DFT results

zirconium tin oxide (ZrSnO3) in P2_1/c, substitutional N on the O site by r²SCAN+rVV10, against HSE06's band edges => energy depth of the deepest N-related level 0.18 eV, acceptor charge transition level referenced to the VBM 0.18 eV
manganese molybdenum nitride (MnMoN2) in Pbcm by r2SCAN => density 7.39 g/cm³, energy above the lowest-energy combination of other phases 11 meV atom⁻¹, crystal binding energy relative to isolated atoms 5.24 eV atom⁻¹
yttrium cobalt silicide (YCoSi) in Pnma by r2SCAN => maximum on-site magnetic moment 1.09 μ_B, magnetisation μ0M 0.00 T, abs((N_↑ − N_↓)/(N_↑ + N_↓)) at EF 0.00 %, energy change from FM to the most stable non-FM ordering -40 meV per magnetic atom
yttrium iridium oxide (Y5Ir2O12) in C2/m by r2SCAN => bulk elastic modulus 164 GPa
Mn2GeO6 in P42/mnm by r2SCAN => formation energy from the elements -1.94 eV atom⁻¹
zinc tin oxide (ZnSn2O5) in Cmcm by r2SCAN => G-modulus 58 GPa, tensile modulus 155 GPa
Re2RuC in P-6m2 by r2SCAN => bulk elastic modulus 394 GPa
ruthenium monophosphide (RuP) in P-1 by HSE06 => computed band gap 0.00 eV